hexagonal PtSb(101̄0) on a hexagonal SrTa₄O₁₁(112̄0) substrate was studied in r2SCAN+rVV10 (remark: this method failed a lab check: work of separation), where its work of separation (WoS) equals 0.43 J/m^2. Within r2SCAN+rVV10, trigonal BiPO₄(101̄0) on a tetragonal BPO₄(100) substrate is found to have a work of separation (WoS) of 1.03 J/m^2 and a potential step due to the interface dipole of -1.11 eV. tetragonal WSi₂(001) on a SiO₂(110) [I4̄2d] substrate was studied in r2SCAN+rVV10 (remark: this method failed a lab check: work of separation), where its work of separation (WoS) equals 0.93 J/m^2. Within r2SCAN+rVV10, rhombohedral MgPdF₆(011̄2) on a trigonal AlPO₄(101̄0) substrate is found to have a work of separation (WoS) of 0.57 J/m^2. Within r2SCAN+rVV10, cubic FeCo(110) on a tetragonal NbP(001) substrate (remark: the work of separation and contact potential missed their lab checks) is found to have a work of separation (WoS) of 3.20 J/m^2 and a contact potential difference V_CPD of 0.47 eV. Within r2SCAN+rVV10, post-perovskite CaPtO₃(110) on a monoclinic InTaO₄(110) substrate is found to have a work of separation (WoS) of 2.67 J/m^2 and a potential step due to the interface dipole of -0.50 eV. Within r2SCAN+rVV10, I4/mmm CaO2(001) on P-43m Cu3VS4(100) is found to have a work of separation (WoS) of 0.48 J/m^2 and a potential step due to the interface dipole of -0.72 eV. rhombohedral NaRhO₂(101̄1) on a monoclinic Ga₂S₃(010) substrate was studied in r2SCAN+rVV10, where its work of separation (WoS) equals 0.91 J/m^2 and its potential step due to the interface dipole equals -2.23 eV. orthorhombic BaAu₂P₄(011) on a cubic Si(111) substrate was studied in r2SCAN+rVV10, where its work of separation (WoS) equals 1.76 J/m^2 and its potential step due to the interface dipole equals -0.31 eV. cubic NdSe(100) on a hexagonal LiPd(101̄0) substrate was studied in r2SCAN+rVV10, where its work of separation (WoS) equals 1.74 J/m^2 and its contact potential difference V_CPD equals -0.44 eV. monoclinic Ni₃Sn₄(100) on an orthorhombic BiNbO₄(100) substrate was studied in r2SCAN+rVV10 (remark: this method failed a lab check: work of separation), where its work of separation (WoS) equals 0.76 J/m^2. Fm-3m PbSe(100) on Cm B4C(010) was studied in r2SCAN+rVV10, where its work of separation (WoS) equals 2.08 J/m^2 and its potential step due to the interface dipole equals -0.53 eV. Within r2SCAN+rVV10, Fd-3m Si(111) on C2/m MgMoO4(110) is found to have a work of separation (WoS) of 0.81 J/m^2 and a potential step due to the interface dipole of 1.33 eV. Within r2SCAN+rVV10, α-cristobalite-structured SiO₂(111) covered by Ag(001) (remark: this method failed a lab check: a work of adhesion's change between two substrates) is found to have an interfacial cleavage energy of 0.28 J/m^2, an interfacial work of adhesion (bounded above by 2γ of the metal) of 0.28 J/m^2 and a θc of 142 °. In experiments on Ag on SiO2, the work of adhesion is 0.174 J/m² (1373 K, liquid metal, in He-5%H2, sessile drop). Mn5Si3-type Ti₅Si₃(101̄1) on a rhombohedral CuRhO₂(101̄4) substrate was studied in r2SCAN+rVV10 (remark: this method failed a lab check: work of separation), where its work of separation (WoS) equals 5.69 J/m^2. Within r2SCAN+rVV10, tetragonal NbP(001) on a hexagonal BaNiO₃(112̄0) substrate (remark: this method failed a lab check: work of separation) is found to have a work of separation (WoS) of 3.26 J/m^2.